a-InGaZnO4 at a low density of 5.24 g/cm³, O atom (bonded to 2 Ga and 1 Zn; 3.81 Å from the defect) at an O vacancy (charge +2; the missing O was bonded to 1 In, 1 Ga and 1 Zn; nearest metals In at 2.5 Å, Zn at 2.7 Å, Ga at 2.8 Å, Zn at 3.0 Å and In at 3.1 Å) by LAK on r²SCAN geometries (remark: such values missed their lab check; a learned potential made the glass) => ¹⁷O C_Q 4.37 MHz